Simulation summary

KLiSe (space group P4/nmm, no. 129), +1.6% [100] uniaxial strain, lateral dimensions fixed by r2SCAN+D3(BJ) (remark: without LO-TO splitting) -> highest optical phonon frequency at Γ 377 1/cm